First-principles data

We ran DD-PBE0 on HSE06 geometries on Zn on C's site in C in Fd-3m (charge +1, spin 3/2, about Td symmetry) (remark: such values missed their lab check; not corrected for spin contamination; values under 150 MHz may be the supercell's) and found that its spin-spin dipolar zero-field splitting parameter D is 0.00 MHz and its absolute value of the rhombic ZFS parameter E (spin-spin part) is 0.00 MHz.